Computed values

[DFT-r2SCAN] Pd3PtAu6 [P21/m]: Fermi-level density of states = 0.40 per eV per atom
[DFT-r2SCAN] Sc2ZrRh5Si2 [No. 127]: Fermi-level density of states = 0.33 per eV per atom
[DFT-r2SCAN] Sc4Mg5 [No. 139]: Fermi-level density of states = 0.62 per eV per atom
[r2SCAN+rVV10] La4Sb2N2Se [No. 12]: Fermi-level density of states = 0.16 per eV per atom
[DFT-r2SCAN] Y2Ir12P7 [P-3]: Fermi-level density of states = 0.44 per eV per atom
[DFT-r2SCAN] cubic perovskite barium ruthenium trioxide [No. 221]: Fermi-level density of states = 0.24 per eV per atom
[DFT-r2SCAN] CaCu4ZnGa2 [R-3m]: Fermi-level density of states = 0.35 per eV per atom
[DFT-r2SCAN] PrCrB4 [No. 55]: Fermi-level density of states = 0.057 per eV per atom
[DFT-r2SCAN] YbPt4Hg [No. 216]: Fermi-level density of states = 1.10 per eV per atom
[DFT-r2SCAN] Ba2MgSbO6 [No. 225]: Fermi-level density of states = 0.52 per eV per atom
[DFT-r2SCAN] Y2AlSi [P21/m]: Fermi-level density of states = 0.35 per eV per atom
[DFT-r2SCAN] ThSiSe [No. 139]: Fermi-level density of states = 0.13 per eV per atom